Computed values

According to DFT (PBE), ZnGa2 [P4/mmm] has a lowest optical phonon at the zone centre (negative if imaginary) of 44.45 cm⁻¹. According to PET-OMAD-S (machine-learned potential), ZnAl₂ [P-3m1] (biaxially strained by -2% in the (0001) plane) has a lowest optical phonon at the zone centre (negative if imaginary) of 101.0 cm⁻¹. At the DFT (PBEsol) level, ScGa₂AlN₄ [Cmmm] (fixed ScIn₂AlN₄ cell) shows a lowest optical phonon at the zone centre (negative if imaginary) of -211.4 cm⁻¹. According to DFT (PBE), InGaP₂ [P3m1] (biaxially strained by +0.8% in the (0001) plane) has a lowest optical phonon at the zone centre (negative if imaginary) of 61.38 cm⁻¹. According to DFT (PBE), TiNb3Li4 [Im-3m] (-3% biaxial strain in the (111) plane) has a lowest optical phonon at the zone centre (negative if imaginary) of 60.26 cm⁻¹. At the DFT (PBEsol) level, corundum-type In₂O₃ [R-3c] (biaxially strained by -0.8% in the (0001) plane) shows a lowest optical phonon at the zone centre (negative if imaginary) of 123.0 cm⁻¹. At the DFT (PBE) level, Al₄P₃As [Amm2] (biaxially strained by +2% in the (001) plane) shows a lowest optical phonon at the zone centre (negative if imaginary) of 91.32 cm⁻¹, a mean electronic relative permittivity of 8.552 and a long-wavelength refractive index (mean over directions) of 2.925. At the PET-OMat-S (machine-learned potential) level, Hg₇Se₂Te₅ [R3m] shows a lowest optical phonon at the zone centre (negative if imaginary) of 14.12 cm⁻¹. At the r2SCAN meta-GGA level, CuAu-ordered Ga₂PAs shows a lowest optical phonon at the zone centre (negative if imaginary) of 93.16 cm⁻¹. At the MACE-MPA-0 (machine-learned potential) level, TiMo [Cmmm] (uniaxial strain ∥ [001]: +3%) shows a lowest optical phonon at the zone centre (negative if imaginary) of 164.1 cm⁻¹. At the PBE+D3(BJ) level, rhombohedral Bi₂Se₃ [R-3m] (biaxially strained by +3% in the (0001) plane) shows a lowest optical phonon at the zone centre (negative if imaginary) of 42.15 cm⁻¹. At the PET-OMat-S (machine-learned potential) level, grattarolaite (Fe₃PO₇) [R3m] (biaxially strained by -2.25% in the (0001) plane, cell otherwise fixed) (remark: not the ground state) shows a lowest optical phonon at the zone centre (negative if imaginary) of -46.62 cm⁻¹. According to DFT-LDA, Lu3InGaN5 [R3m] has a lowest optical phonon at the zone centre (negative if imaginary) of 51.94 cm⁻¹. At the DFT (PBEsol) level, SrZnNF [P4/nmm] shows a lowest optical phonon at the zone centre (negative if imaginary) of 45.98 cm⁻¹, a mean electronic relative permittivity of 5.542 and a long-wavelength refractive index (mean over directions) of 2.354. According to GFN1-xTB (tight binding), wurtzite GaN [P6₃mc] has a lowest optical phonon at the zone centre (negative if imaginary) of 97.11 cm⁻¹. According to MACE-MPA-0+D3(BJ) (machine-learned potential), LaGaBi2O6 [R3] has a lowest optical phonon at the zone centre (negative if imaginary) of 96.64 cm⁻¹. At the MACE-MPA-0 (machine-learned potential) level, InSe [Pnnm] (fixed InS cell) shows a lowest optical phonon at the zone centre (negative if imaginary) of 28.76 cm⁻¹. According to r2SCAN meta-GGA, Pt2AgZn [P4/mmm] has a lowest optical phonon at the zone centre (negative if imaginary) of 69.06 cm⁻¹. At the PET-MAD-S 1.6 (machine-learned potential) level, HfWO₅ [Pm] shows a lowest optical phonon at the zone centre (negative if imaginary) of -136.9 cm⁻¹. At the PET-MAD-S 1.6 (machine-learned potential) level, WC-type NbN (biaxially strained by +1% in the (0001) plane) shows a lowest optical phonon at the zone centre (negative if imaginary) of 493.1 cm⁻¹. At the MACE-MPA-0 (machine-learned potential) level, Sr2TiNbO6 [I4/m] shows a lowest optical phonon at the zone centre (negative if imaginary) of -28.66 cm⁻¹. At the SevenNet-0 (machine-learned potential) level, IrNi₃CuAl₅ [P4mm] shows a lowest optical phonon at the zone centre (negative if imaginary) of 36.16 cm⁻¹. At the SCAN level, Au₃Cd [Pm-3m] (P = 12 GPa) shows a lowest optical phonon at the zone centre (negative if imaginary) of 88.80 cm⁻¹. According to r2SCAN+D4, Mg2ZnO3 [P-3m1] (-0.8% uniaxial strain along [0001]) has a lowest optical phonon at the zone centre (negative if imaginary) of 147.7 cm⁻¹, a mean electronic relative permittivity of 3.442, a long-wavelength refractive index (mean over directions) of 1.855 and a birefringence (extraordinary less ordinary index) of -0.023. At the SevenNet-l3i5 (machine-learned potential) level, HfTi₃Se₅O₃ [Pmm2] shows a lowest optical phonon at the zone centre (negative if imaginary) of -124.4 cm⁻¹. At the optB88-vdW level, TiAs [Fm-3m] (biaxially strained by -3% in the (001) plane) shows a lowest optical phonon at the zone centre (negative if imaginary) of 233.1 cm⁻¹. According to PET-OMAD-S (machine-learned potential), HfCu [R-3m] has a lowest optical phonon at the zone centre (negative if imaginary) of 95.94 cm⁻¹. At the DFT (PBEsol) level, NaH [Fm-3m] (biaxially strained by +1% in the (001) plane) shows a lowest optical phonon at the zone centre (negative if imaginary) of 485.1 cm⁻¹, a mean electronic relative permittivity of 3.258, a long-wavelength refractive index (mean over directions) of 1.805 and a birefringence (extraordinary less ordinary index) of -0.009. Experimentally, unstrained NaH (B1, Fm-3m) has a refractive index of 1.47 (at 589 nm). At the PET-MAD-S 1.6 (machine-learned potential) level, NbP [I4₁md] (biaxially strained by +0.5% in the (100) plane) shows a lowest optical phonon at the zone centre (negative if imaginary) of 174.9 cm⁻¹. At the PET-OMat-S (machine-learned potential) level, Ni₃NCl₃ [Pm-3m] shows a lowest optical phonon at the zone centre (negative if imaginary) of -194.5 cm⁻¹. At the PET-OMat-S (machine-learned potential) level, hexagonal-diamond Ge (biaxially strained by -2% in the (0001) plane) shows a lowest optical phonon at the zone centre (negative if imaginary) of 52.20 cm⁻¹. At the GFN1-xTB (tight binding) level, WMoS4 [P-6m2] (-2% uniaxial strain along [11-20]) (remark: doubtful: it relaxed to a cell whose proportions differ from the given one's by over 8%) shows a lowest optical phonon at the zone centre (negative if imaginary) of 22.05 cm⁻¹.